When LiPbF3 [R3c, no. 161] is calculated with r2SCAN shifted to the HSE06 gap + spin-orbit coupling, the refractive index in the long-wavelength limit is 1.82, the ε_inf is 3.30, the refractive index at 589 nm is 1.85, the birefringence Δn at long wavelengths is 0.003, the birefringence at 589 nm is 0.004 and the Abbe number is 32.